Simulation summary

crystal, case, method, remark, result
polar orthorhombic (Pca21) HfO2 with Y on 6.25% of the cation sites and Ta on 6.25% of the cation sites, "(001) film at -2% biaxial strain, one quasi-random Hf28Y2Ta2O64 cell, uniform polarization reversal with the polar and spacer layers swapping roles", HSE06 on r²SCAN+rVV10 geometries, -, calculated E_gap (at the transition state) 5.48 eV
4-layer GaSe in the AbbA-BaaB-AccA-CaaC stacking order, "sites lettered from the bottom, anions in capitals", optB86b-vdW, not checked against measurements, calculated E_gap 1.12 eV
polar orthorhombic (Pca21) Hf0.5Zr0.5O2 with Tm on 12.5% of the cation sites and compensating vacancies on 3.12% of the O sites, "stress-free, one quasi-random Hf14Zr14Tm4O62 cell", HSE06 on r²SCAN+rVV10 geometries, not checked against measurements; 4f levels left out, calculated E_gap (counting any defect levels) 5.33 eV
polar orthorhombic (Pca21) HfO2 with Ga on 9.38% of the cation sites and V on 9.38% of the cation sites, "stress-free, one quasi-random Hf26Ga3V3O64 cell", LDA, not checked against measurements, calculated E_gap (counting any defect levels) 1.68 eV
wurtzite ZnO with 8.33% Li and 8.33% Y on the cation sublattice, "stress-free, one quasi-random Zn40Li4Y4O48 cell, lowest unconstrained path found for polarization reversal in 48 formula units", HSE06 on r²SCAN+rVV10 geometries, -, calculated E_gap (at the transition state) 2.70 eV
perovskite SrHfO3 with 1 La for Sr and 1 K for Sr in 8 formula units, "lowest arrangement found, stress-free, space group Pm", DD-PBE0 on r²SCAN+rVV10 geometries, not checked against measurements, calculated E_gap 6.36 eV
antipolar Pbca phase of HfO2 with La substituted on 12.5% of the cation sites and 3.12% of the O sites vacant for charge compensation, "clamped to the polar phase's (001) plane at +2% biaxial strain, in its own lowest orientation, one quasi-random Hf28La4O62 cell", r²SCAN, not checked against measurements, calculated E_gap (counting any defect levels) 4.31 eV
wurtzite GaN with 16.7% Ca and 8.33% Nb on the cation sublattice, "stress-free, one quasi-random Ga36Ca8Nb4N48 cell", HSE06 on r²SCAN+rVV10 geometries, this method missed its lab check, calculated E_gap (counting any defect levels) 2.47 eV
anatase TiO2 with 4 Zn for Ti and 8 Ta for Ti in 12 formula units, "lowest arrangement found, stress-free, space group P-1", LDA, not checked against measurements, calculated E_gap 2.74 eV
polar orthorhombic (Pca21) ZrO2 with La on 6.25% of the cation sites and compensating vacancies on 1.56% of the O sites, "(111) film at 0% biaxial strain, one quasi-random Zr30La2O63 cell, lowest unconstrained path found for polarization reversal in 32 formula units", HSE06 on r²SCAN+rVV10 geometries, -, calculated E_gap (at the transition state) 5.17 eV
polar Pca2₁ phase of HfO2 doped with C on 1.56% of anion sites and compensated by vacancies on 1.56% of O sites, "stress-free, Hf32CO62 cell", r²SCAN, not checked against measurements, calculated E_gap (counting any defect levels) 3.08 eV
zinc blende ZnO with Mn on 4.17% of the cation sites, "stress-free, one quasi-random Zn46Mn2O48 cell", r²SCAN+rVV10, the same calculation in HSE06 missed its lab check, calculated E_gap (counting any defect levels) 0.22 eV